Computed values

amorphous GeSe2, reaction Ge-Se + HBr → Ge-Br + H-Se of one molecule with one Ge-Se bond, at one 2.44 Å bond picked for a low product, with the attacked Ge bonded to 2 Se, and the leaving Se to 2 Ge at an angle of 94° to the bond; PBE0-D3(BJ) on r2SCAN+rVV10 geometries (remark: the same calculation in r2SCAN+rVV10 missed its lab check on reaction energies; a learned potential made the glass); energy of the product minus that of the free molecule plus the empty glass: -0.29 eV
Ruddlesden-Popper-type Sr4Ti3O10 with hafnium substituting for 2 of the titanium atoms in 2 formula units, lowest-energy ordering found, zero-stress cell, space group P21/c, in-plane axes of the ideal RP cell labeled a ≤ b, single domain at 0 K under fixed strain; DFT (PBEsol) (remark: the same calculation in r2SCAN+rVV10 missed its lab check; the Ruddlesden-Popper cell can't hold tilts that may lower it; seems to include a switch that may be irreversible); b-axis large-signal dielectric constant κ for a ±1 MV/cm field swing: 157; P(1 MV/cm) − P(0) along b: 13.84 μC/cm²; stored energy density U under an electric field of 1 MV/cm along b: 5.51 J/cm³
amorphous In-Ga oxide (In:Ga = 2:1), Ga atom (bonded to 5 O; 3.58 Å from the defect) at interstitial H (charge -1; as H on metal; nearest metals In at 1.9 Å, In at 2.3 Å, Ga at 3.0 Å, Ga at 3.1 Å and In at 3.2 Å); LAK on r2SCAN geometries (remark: such values missed their lab check; a learned potential made the glass; usually not the lowest form at this charge); NQCC C_Q for Ga-71: 14.0 MHz
gaseous Rh(EtCp)(C2H4)2, name: (ethylcyclopentadienyl)bis(ethylene)rhodium; G0W0@ωB97X-D3(BJ)//ωB97X-D3(BJ) (remark: not checked against measurements); ionisation energy of occupied level 13, counted from the highest, degenerate levels grouped: 13.5 eV; ionisation energy of occupied level 14, counted from the highest, degenerate levels grouped: 13.9 eV; ionisation energy of occupied level 15, counted from the highest, degenerate levels grouped: 14.3 eV; ionisation energy of occupied level 16, counted from the highest, degenerate levels grouped: 14.5 eV; ionisation energy of occupied level 17, counted from the highest, degenerate levels grouped: 14.8 eV; ionisation energy of occupied level 18, counted from the highest, degenerate levels grouped: 15.5 eV
bilayer of H-MoSTe (Te-Mo-S from the bottom) on H-MoSTe (S-Mo-Te from the bottom) in AbA BaB stacking, site order: bottom to top, uppercase = anion; DFT-LDA (remark: not checked against measurements); van der Waals gap (distance between facing atomic planes): 3.376 Å; ω_shear (rigid layers): 24.3 1/cm; rigid-layer LBM frequency: 31.2 1/cm
polar Pca2₁ ZrO2 containing Ba on 6.25% of cation sites together with compensating O-site vacancies on 3.12% of O sites, film orientation (001), +2% biaxial strain, single quasi-random Zr30Ba2O62 supercell, lowest unconstrained path located for switching 32 formula units; HSE06 on r2SCAN+rVV10 geometries; theoretical band gap (at the transition state): 5.2 eV
V_N near the Al2O3/Al0.25Ga0.75N(0001) interface, 0.9 Å into Al0.25Ga0.75N from interface 2, N-face Al0.25Ga0.75N (000-1) / Al2O3, mixed 1 Al, 3 Ga coordination; HSE06 hybrid DFT (remark: one site in one model; a metastable level; this method missed its lab check); +2/+1 trap level above the Al0.25Ga0.75N valence band edge: 1.00 eV; distance below the Al0.25Ga0.75N CBM of the Fermi level at which charge states +2 and +1 have equal formation energy: 2.72 eV; defect level (+2/+1) above E_V of a-Al2O3: 2.03 eV; trap depth below the conduction band of amorphous Al2O3, +2/+1 transition: 3.41 eV
the reaction CuI* → Cu* + I* on Al-terminated θ-CuAl2(001) precovered with 15.7 Al per nm², 1.46 nm² cell; r2SCAN+rVV10//rev-vdW-DF2 (remark: the same calculation in rev-vdW-DF2 missed its lab check on clean surfaces' barriers; the surface itself rearranges; an adsorbed state may be short-lived); reverse reaction barrier with respect to separately adsorbed products: 0.14 eV
pre-reactive complex for gas-phase ligand exchange between Mo(C2H5)Cl3 and Zn(C2H5)2 to form Mo(C2H5)2Cl2 and Zn(C2H5)Cl, spin multiplicity 3; r2SCAN-D4//ωB97X-D3(BJ) (ωB97X-V for some structures) (remark: not checked against measurements); H(298 K) − ΣH(free reactants, 298 K): -31.8 kJ mol⁻¹
amorphous In-Ga oxide (In:Ga = 1:5), Ga atom (bonded to 5 O; 2.76 Å from the defect) (the lower in coupling of 2 such) at interstitial H (charge -1; as a hydroxyl; nearest metals Ga at 2.6 Å, Ga at 2.6 Å, Ga at 2.8 Å, Ga at 2.8 Å and In at 3.0 Å); r2SCAN meta-GGA (remark: such values missed their lab check; a learned potential made the glass; the structure isn't a minimum in HSE06; metals trap two of the electrons, and in HSE06 such forms are almost never as stable as charge +1; includes a lasting rearrangement of the glass); NQCC C_Q for Ga-71: -18.1 MHz; asymmetry η_Q of the quadrupole coupling tensor: 0.79
cubic RuAl (ruthenium monoaluminide) (Pm-3m, cubic), randomly distributed substitutional Zn on Ru sites, Ru-site fraction 24%, overall site fraction 11.8/100; DFT (PBEsol); root-mean-square displacement of atoms from their ideal lattice positions: 0.12 Å; max. principal strain vs. ideal crystal of equal volume, any cell, ±2 % points: 0.7 %
aqueous-phase attack of the HF2⁻ ion that cleaves the Si–N bond of Si(OH)3-NH2 (a cluster representing silicon nitride), 1 further explicit water, etchant at 1 mol/L, associative path; DLPNO-CCSD(T)/CBS//B3LYP-D4 plus ωB97M-V/SMD solvation (remark: this method missed its lab check; with so few waters the separated reactants lie too high, so the etchant seems too reactive); Gibbs free energy change from the separated reactants to the product complex at 25 °C: -44.3 kJ mol⁻¹
amorphous InZnO_x (In/Zn = 2/1), O atom (bonded to 3 In and 1 Zn at 1.96 to 2.21 Å), defect-free, melt-quenched sample 4; LAK on r2SCAN geometries (remark: such values missed their lab check; a learned potential made the glass); ¹⁷O quadrupolar coupling constant C_Q: 1.73 MHz
clean InP(110), reaction Sb2(g) → Sb2* (adsorption of a growth species), 1.47 nm² cell; r2SCAN+rVV10 (remark: not checked against measurements); adsorption energy (negative values indicate binding): -1.88 eV
2H-aluminium nitride, defect pair of a C atom occupying a N lattice site and a Sc atom occupying an Al lattice site, lowest formation energy configuration for each q; HSE06 hybrid DFT (remark: the pair may not be bound; not checked against measurements); (0/−1) CTL above the VBM: 2.16 eV; rate of change with pressure of E_T − E_V for the (0/-1) level: 5 meV/GPa; d(E_C − E_T)/dp, 0/-1 level: 39 meV/GPa
amorphous form of Ga2O3, Ga atom (bonded to 5 O; 2.88 Å from the defect) at interstitial H (charge -1; as H on metal; nearest metals Ga at 1.6 Å, Ga at 1.9 Å, Ga at 2.9 Å, Ga at 3.0 Å and Ga at 3.4 Å); r2SCAN meta-GGA (remark: not checked against measurements; a learned potential made the glass; usually not the lowest form at this charge; includes a lasting rearrangement of the glass; without the cell's charged background, about 0.2 eV higher per unit of positive charge; with the core hole its sign may differ); initial-state Ga 1s core-level shift (CLS) from the mean Ga binding energy in the defect-free film: -0.55 eV; initial-state chemical shift of the Ga 1s XPS binding energy from the same atom's defect-free value: 0.09 eV
the reaction MoI4* → MoI3* + I* on Si-terminated tetragonal MoSi2(112) precovered with 4.0 N(CH3)2 per nm², 1.24 nm² cell; harmonic transition-state theory on optB88-vdW//rev-vdW-DF2 (remark: the same calculation in rev-vdW-DF2 missed its lab check on clean surfaces' barriers; the saddle has no imaginary mode on a rigid slab; the layer rearranges into a higher form than its reference, and a lower one may exist; may be too fast, as any rise to the separated fragments isn't counted); log10 γ (reaction probability per gas-phase collision with the surface, no blocking by the layer, 300 °C): -7.5
interstitial O near the interface of SiO2 on Si(110), 5.7 Å into the amorphous SiO2 from interface 2, bonded to 1 H + 1 O at charge 0, bonded to 1 H + 1 Si at charge -2, Fermi level at the VBM of Si, against O2 molecules; HISS (remark: one site in one model; the defect moves or rebonds away from this site; not checked against measurements); defect formation energy in charge state 0: 1.34 eV; defect formation energy in charge state -1: 2.63 eV
regular Si-O bond near the interface of HfO2/nitrided SiO2 on Si(001), 1.4 Å into the amorphous SiO2 from interface 2, the first interface of SiO2 with HfO2, total charge 0, reaction: Si-O + H2O → Si-OH + H-O; r2SCAN + transition-state theory with a kT/h prefactor (remark: one path at one site in one model; the reactants have a lower arrangement; not checked against measurements); log10(k_f/s⁻¹) with zero-point energy correction at 125 °C: -0.3; log10(k_f/s⁻¹) with zero-point energy correction at 400 °C: 5.3
hexagonal La2O3 (P-3m1), N on O's site next to interstitial H, charge +1, spin 1/2, on the O site with 6 La at a mean 2.73 Å, about C1 symmetry, nucleus: O with 4 La at 2.39 to 2.49 Å and 1 H at 2.41 Å, 3.02 Å from the atom with the most spin; HSE06 hybrid DFT (remark: this charge is never the stable one); isotropic hyperfine interaction with the oxygen-17 nucleus: -4.54 MHz; uniaxial hyperfine constant b of the oxygen-17 nucleus (A∥ = a + 2b): -5.01 MHz; ¹⁷O nuclear quadrupole coupling e²Qq/h: -1.02 MHz; asymmetry of the EFG tensor: 0.50; integrated spin magnetization in the atom's Voronoi volume: 0.028 electrons; l = 0 projected spin population in the atom's PAW sphere: 0.001 electrons
amorphous In-Ga-Zn oxide (In:Ga:Zn = 5:1:6), O atom (bonded to 1 In, 1 Ga and 2 Zn; 3.65 Å from the defect) at interstitial H (charge +1; as a hydroxyl; nearest metals Zn at 2.4 Å, In at 2.5 Å, In at 2.6 Å, In at 2.7 Å and In at 3.0 Å); HSE06 on r2SCAN geometries (remark: such values missed their lab check; a learned potential made the glass; the structure isn't a minimum in HSE06); ¹⁷O quadrupolar coupling constant C_Q: -1.83 MHz
monoclinic hafnium(IV) oxide (P21/c, monoclinic), defect pair of an In atom occupying a Hf lattice site and Cu in an interstitial position, charge -1, spin 1/2, about C1 symmetry, nucleus: Hf with 7 O at 2.08 to 2.30 Å and 1 Cu at 2.58 Å, 2.58 Å from the atom with the most spin; PBEsol on HSE06 geometries (remark: hardly checked against measurements for such a metal; this charge is never the stable one; the orbital term is left out, and may be large; the isotropic part lacks core polarization); isotropic component of the ¹⁷⁷Hf hyperfine tensor: 27.9 MHz; dipolar ¹⁷⁷Hf hyperfine coupling constant T (A∥ = a_iso + 2T): 8.04 MHz
amorphous GaZnO_x (Ga/Zn = 1/2), O atom (neighbours Ga at 1.86 Å (which has 4 O), Zn at 2.01 Å (4 O), Zn at 2.01 Å (4 O), Zn at 2.18 Å (4 O); 2.73 Å from the defect) at an O vacancy (charge +2; the missing O was bonded to 4 Zn; nearest metals Zn at 2.1 Å, Zn at 2.4 Å, Zn at 2.5 Å, Zn at 2.9 Å and Ga at 3.0 Å), 1 eV broadening, energies calibrated against the measured ZnO peak; r2SCAN with a full core hole (remark: such values missed their lab check; a learned potential made the glass; includes a lasting rearrangement of the glass); photon energy at which the O K-edge absorption cross section first reaches 0.25 Mb: 532.08 eV; E_centroid (O K-edge XAS, 528–548 eV): 538.48 eV; X-ray absorption peak energy E_p (O K edge, 1st of 3 peaks): 535.6 eV; photon energy of O K-edge absorption peak 2 of 3: 537.7 eV; hν at O K-edge XAS peak 3 of 3: 546.9 eV
wurtzite zinc monoxide, Os atom occupying a Zn lattice site, charge +1, spin 3/2, about Cs symmetry, nucleus: O with 3 Zn at 1.95 to 2.07 Å and 1 Os at 1.96 Å, 1.96 Å from the atom with the most spin, mean of 2 alike; DD-PBE0 on HSE06 geometries (remark: the ground state is unsure; the sign means little, as η is near 1); ¹⁷O nuclear quadrupole coupling e²Qq/h: -1.65 MHz